Simulation summary

* Rb2SeBr4 (I4/mmm): DFT (PBEsol) mean electron effective mass 0.62 m_e
* In₂AlGaN₃As (Cm): DFT (r2SCAN) volume 15.8 Å³/atom
* thallium yttrium telluride (TlYTe₂) (R3m): r²SCAN+rVV10 mean electron effective mass 0.45 m_e
* anti-NiAs-type NbN, +1% biaxial strain in the (11-20) plane, other dimensions held: DFT (r2SCAN) mean distance to the nearest neighbour 2.224 Å, shortest distance from N to its first shell of neighbours 2.224 Å, longest distance from N to its first shell of neighbours 2.231 Å
* Pt₅Sn intermetallic (C2/m): MS1 formation energy -0.22 eV/atom
* TeO2 (C2), +1.5% biaxial strain in the (100) plane: PET-OMAD-S+D3(BJ) (machine-learned potential) (remark: doubtful: it relaxed to a cell whose proportions differ from the given one's by over 8%) energy relative to the unstrained cell 1.571 meV/atom, mean in-plane stress, positive in tension 1.177 GPa
* MoPt2Ag (P4/mmm): DFT-LDA calculated band gap 0.00 eV
* yttrium copper selenide (YCuSe₂) (P2/m): DFT (PBEsol) volume 22.2 Å³/atom